DFT results

* Mn3Al2B2(0 1 0) slab (Cmmm): r²SCAN surface energy 1.80 J/m2
* BaSrPb2O6(1 0 0) slab (Pmc21): r²SCAN surface energy 0.93 J/m2
* CdZn4Te5(1 0 0) slab (I-4m2): r²SCAN+rVV10 surface energy 0.42 J/m2
* Ho4RhIn(3 1 1) slab (F-43m): r²SCAN surface energy 1.27 J/m2
* BaSc2O2(0 0 1) slab (I4/mmm): r²SCAN+rVV10 surface energy 0.76 J/m2
* AgCuInGaTe4 (I-4), (100) surface: r²SCAN surface energy 0.58 J/m2
* Ag2GeSeS2(3 1 0) slab (Cc): r²SCAN surface energy 0.31 J/m2
* SrCo2Ga3(1 0 0) slab (Cmcm): r²SCAN surface energy 1.03 J/m2